| Formula | Symmetry | System | Functional | Remark | Substitution energy [eV] |
|---|---|---|---|---|---|
| C15 Co2Ti | Fd-3m, no. 227 | Rh dopant on a Ti site, 1 out of 8 | SOGGA | - | 0.4 |
| Mg2Si | Pnma | Cd substituting for Mg (13-fold site), 1 in 32 | HSE06 hybrid DFT | doubtful: it includes the strain energy of another functional's geometry | 0.7 |
| monoclinic ordered TiNbSi1.25Ge0.75 | Pm, no. 6 | Pb dopant on a Si site (site 3 of 5), 1 out of 10 | HSE06 hybrid DFT | doubtful: it includes the strain energy of another functional's geometry | 2.4 |
| triclinic C4HfW3 | P-1, no. 2 | Zr dopant on a W site (site 2 of 2), 1 out of 12 | SCAN+rVV10 | doubtful: it includes the strain energy of another functional's geometry | -3.3 |